Simulation summary

NiPdSi2 [P4mm]
functional: DFT (PBEsol)
volume: 12.7 Å³ per atom

Fe2AlGe [Pm-3m]
functional: AM05
density of states within about 0.4 eV of the Fermi level: 0.927 states/eV per atom

cubic BiInTi6 [#200], neutral antisite Bi on the Ti sublattice, cell size N_atoms = 32
functional: r2SCAN meta-GGA
density of states within about 0.4 eV of the Fermi level: 1.248 states/eV per atom

Hf2RuRh [P4/mmm], (110) surface, 9.1 Å film
functional: DFT (PBEsol)
work function: 4.28 eV

orthorhombic ScLa3O6 [#38], (010) facet, t_film = 4.7 Å
functional: HSE12s+SOC
remark: doubtful: the cell's symmetry or starting geometry may have kept it from a lower structure
computed smallest direct gap: 2.183 eV

cubic AlNiRuTi [#216], neutral Ni vacancy, supercell size: 32 atoms, reference: pure elements
functional: r2SCAN meta-GGA
formation energy: 1.39 eV

monoclinic Pd2PtSrAs [#12]
functional: BEEF-vdW
density of states within about 0.4 eV of the Fermi level: 0.466 states/eV per atom

beta-K2SO4-type Ba2SiO4, B dopant on a Si site, substitution level 1/4
functional: SevenNet-0 (machine-learned potential)
substitution energy: 3.43 eV

orthorhombic Pd3HfSc2Ge3 [#38], (110) facet, t_film = 5.5 Å
functional: r2SCAN meta-GGA
surface energy: 1.86 J/m²

orthorhombic MoNbSi [#62], (001) facet, t_film = 8.0 Å
functional: DFT (PBEsol)
surface energy: 2.66 J/m²

Mg2GeO4 [R-3]
functional: r2SCAN meta-GGA
remark: doubtful
hole mass (harmonic mean over directions): 4.025 m_e

B2 AlCo
functional: MN15-L
density of states within about 0.4 eV of the Fermi level: 0.425 states/eV per atom